DFT results

At the r²SCAN level, Cu7Ag (space group Pmmm) (remark: metallic, and in good metals electrons carry most of the heat) shows a Wiedemann–Franz estimate of κ_e at T = 300 K of 350 W m⁻¹ K⁻¹, a K/G of 3.27, a longitudinal wave speed c_L of 4.75 km s⁻¹, a speed of sound (transverse waves) of 2.21 km s⁻¹, a Debye sound velocity v_D of 2.49 km s⁻¹, a Debye temperature T_D of 322 K and a κ_ph,min of 0.96 W m⁻¹ K⁻¹.